Simulation summary

Task: estimate the HSE06 result for Pt2AuAg8 (C2/m).
Answer: theoretical band gap 0.00 eV

Q: What does LDA give for Ca4AuAgN2 (Amm2) (remark: doubtful: it includes the strain energy of another functional's geometry)?
A: The ΔH_f is -1.03 eV/atom.

Q: What does PBEsol give for a (010) slab of ScAsTe (≈8-Å-thick layer with the outermost As substituted by Sb, indices in the ordered crystal's lattice basis)?
A: The density of states N(E) averaged over approximately E_F ± 0.2 eV is 0.722 states/eV per atom.

Q: What does HSE06 give for 2H-barium nickelate (P63/mmc)?
A: The theoretical minimum direct band gap is 3.355 eV.

Q: What does r2SCAN give for neutral antisite Al on the Cu sublattice (Al_{Cu}) (6-fold site) in trigonal LuCuAl (P31m) (27-atom supercell)?
A: The average outward displacement of the defect's nearest neighbors is 0.092 Å and the maximum displacement of a host atom from its unrelaxed position is 0.101 Å.

Task: estimate the SevenNet-l3i5 (machine-learned potential) result for triclinic Rb2InGaAs2O (P1).
Answer: V/N 27.8 Å3/atom

Task: estimate the r2SCAN result for Ca substituting for Y in YAlO2S (P4mm) (25% Ca).
Answer: lattice constant a 3.644 Å, unit-cell edge length c 5.555 Å, doped-site bond distance d_avg, averaged over the 4 nearest neighbours 2.319 Å and change in cell volume per atom 1.112 %

Task: estimate the r2SCAN result for tetragonal La2Ir2Pt2P3 (100) (I-4m2) (8.2 Å thin film).
Answer: work function Φ 4.00 eV